Simulation summary

ωB97M-V/SMD//B3LYP-D4 gives the 3rd TS of In-As scission in InAs wet etching (etchant HBr, water solvent, cluster model InCl2(H2O)-AsH2) (3 further explicit waters, etchant at 1 mol/L, its parts already together, a path on which the metal first binds the new group; at this point: In-As breaks) an In-As Wiberg bond order (bond to the leaving group) of 0.09, an IAO net charge q(In) of the central atom of 1.13 e and an IAO-derived partial atomic charge on the As being displaced of 0.13 e.